{"compound": "ferroelectric LiNbO₃", "space_group": "R3c, no. 161", "system": "tungsten-on-lithium substitution", "method": "G0W0 from r2SCAN + r2SCAN relaxation energies", "remark": "spin-orbit coupling matters here, and is left out; less sure for a partly filled d or f shell; the host's gap is unsure; not converged with the cell's size; not checked against measurements", "transition level above valence band (+1/-1) [eV]": 4.12}
{"compound": "cubic MgO", "space_group": "Fm-3m, no. 225", "system": "nitrogen-on-oxygen substitution", "method": "G0W0 from r2SCAN + r2SCAN relaxation energies", "remark": "the host's gap may be too narrow; not converged with the cell's size; not checked against measurements", "transition level above valence band (0/-1) [eV]": 3.23}
{"compound": "C adatom on a freestanding 1T-phase SnS₂ monolayer", "method": "rev-vdW-DF2", "remark": "depends on the cell's size; the same atoms are lower as another defect; such values missed their lab check", "transition level above valence band (-1/-2) [eV]": 2.24, "transition level below conduction band (-1/-2) [eV]": -0.75, "transition level relative to the vacuum level (-1/-2) [eV]": -4.71}
{"compound": "monoclinic HfO₂", "system": "interstitial carbon", "method": "r2SCAN with HSE06 band edges", "remark": "a lower state may be missing; a charge may not be stable; the host's gap may be too narrow", "transition level above valence band (+2/+1) [eV]": 3.32, "transition level below conduction band (+2/+1) [eV]": 2.36, "transition level above valence band (+1/0) [eV]": 3.54, "transition level below conduction band (+1/0) [eV]": 2.15}